formula & symmetry & functional & shear modulus G [GPa] & Young's modulus E [GPa] \\
\hline
HfZrN2 & P63/mmc & r2SCAN & 189 & 457 \\